Simulation summary

When SrCu3 [Pmmn] is calculated with r2SCAN, the hyperbolic window width is 0.24 eV and the absorptive part ε_2 of the interband dielectric function averaged from 800 to 2500 nm is 24.

When hcp Fe is calculated with r2SCAN, the hyperbolic window width is 0.00 eV and the absorptive part ε_2 of the interband dielectric function averaged from 800 to 2500 nm is 16.

When SrPt₂Cu₃ [P6/mmm] is calculated with r2SCAN, the hyperbolic window width is 0.00 eV and the absorptive part ε_2 of the interband dielectric function averaged from 800 to 2500 nm is 29.

We ran r2SCAN on CrNiRh₂ [Pmmm] and found that its hyperbolic window width is 0.00 eV and its absorptive part ε_2 of the interband dielectric function averaged from 800 to 2500 nm is 74.

We ran r2SCAN on GaZr4N2S [P-6m2] and found that its hyperbolic window width is 0.00 eV and its absorptive part ε_2 of the interband dielectric function averaged from 800 to 2500 nm is 36.

We ran r2SCAN on La₂CuAu₃Zn₄ [P4̄m2] and found that its hyperbolic window width is 0.00 eV and its absorptive part ε_2 of the interband dielectric function averaged from 800 to 2500 nm is 45.

When Sr3AuGa3Ge2 [P-62m] is calculated with r2SCAN, the hyperbolic window width is 0.00 eV and the absorptive part ε_2 of the interband dielectric function averaged from 800 to 2500 nm is 27.

When CaSnBi [Cmcm] is calculated with r2SCAN+rVV10, the hyperbolic window width is 0.00 eV and the absorptive part ε_2 of the interband dielectric function averaged from 800 to 2500 nm is 35.

When Sc₃Rh₄Ge [P4/mmm] is calculated with r2SCAN, the hyperbolic window width is 0.00 eV and the absorptive part ε_2 of the interband dielectric function averaged from 800 to 2500 nm is 33.

When CaPd₂Al₁₀ [Cmcm] is calculated with r2SCAN, the hyperbolic window width is 0.00 eV and the absorptive part ε_2 of the interband dielectric function averaged from 800 to 2500 nm is 70.

We ran r2SCAN on ScTiPd4Al2 [P4/mmm] and found that its hyperbolic window width is 0.00 eV and its absorptive part ε_2 of the interband dielectric function averaged from 800 to 2500 nm is 31.

When Ni₂RhGe [P4/mmm] is calculated with r2SCAN, the hyperbolic window width is 0.00 eV and the absorptive part ε_2 of the interband dielectric function averaged from 800 to 2500 nm is 50.

We ran r2SCAN on TiMo₇ [P4/mmm] and found that its hyperbolic window width is 0.00 eV and its absorptive part ε_2 of the interband dielectric function averaged from 800 to 2500 nm is 40.

When Sc₃NiIr₂Al₃ [P6̄2m] is calculated with r2SCAN, the hyperbolic window width is 0.00 eV and the absorptive part ε_2 of the interband dielectric function averaged from 800 to 2500 nm is 43.

When ErRh3B2 [P6/mmm] is calculated with r2SCAN, the hyperbolic window width is 0.00 eV and the absorptive part ε_2 of the interband dielectric function averaged from 800 to 2500 nm is 32.

We ran r2SCAN on Y₂Ru₃Al [P6₃/mmc] and found that its hyperbolic window width is 0.00 eV and its absorptive part ε_2 of the interband dielectric function averaged from 800 to 2500 nm is 50.

We ran r2SCAN on La₂AgAu₄Al₃ [P4̄m2] and found that its hyperbolic window width is 0.00 eV and its absorptive part ε_2 of the interband dielectric function averaged from 800 to 2500 nm is 38.

We ran r2SCAN on Mg5Ga5Al2 [C2/m] and found that its hyperbolic window width is 0.00 eV and its absorptive part ε_2 of the interband dielectric function averaged from 800 to 2500 nm is 70.

We ran r2SCAN on Y₂ZrRh₂ [Immm] and found that its hyperbolic window width is 0.00 eV and its absorptive part ε_2 of the interband dielectric function averaged from 800 to 2500 nm is 45.

We ran r2SCAN on CrRh2Au [P4/mmm] and found that its hyperbolic window width is 0.00 eV and its absorptive part ε_2 of the interband dielectric function averaged from 800 to 2500 nm is 66.

We ran r2SCAN on RhPtZn6 [Pmm2] and found that its hyperbolic window width is 0.00 eV and its absorptive part ε_2 of the interband dielectric function averaged from 800 to 2500 nm is 32.

When ScHf₂CuAu₂Zn₃ [Amm2] is calculated with r2SCAN, the hyperbolic window width is 0.00 eV and the absorptive part ε_2 of the interband dielectric function averaged from 800 to 2500 nm is 32.

We ran r2SCAN on Hf₆AuSb₂ [P6̄2m] and found that its hyperbolic window width is 0.11 eV and its absorptive part ε_2 of the interband dielectric function averaged from 800 to 2500 nm is 27.

We ran r2SCAN on Sr₃Au₃Zn₈ [Immm] and found that its hyperbolic window width is 0.00 eV and its absorptive part ε_2 of the interband dielectric function averaged from 800 to 2500 nm is 40.